Compound; Symmetry; Method; Energy of mixing from Mg6HfO8 and Cd6HfO8 in the Fm-3m structure [meV/atom]
HfCd₃Mg₃O₈; #12; AM05; 55.58